## pristine GaAs (110) facet, surface As atom (bonded to 3 Ga, and to Si of the adsorbate; 0.4 Å below the adsorbate-free surface's top heavy atom) beside reacted SiCl4 (split into Cl3Si (on As) and Cl (on Ga)), adsorbed at an areal density of 0.74/nm²
PBEsol ΔSCF on r2SCAN+rVV10 geometries results
remark: its lab check passed, but had no case like this; its calibration, in a metal, may not carry over; other products may be lower
As 3d5/2 XPS binding energy referred to the vacuum level of the surface before adsorption and calibrated to a single measured peak: 46.35 eV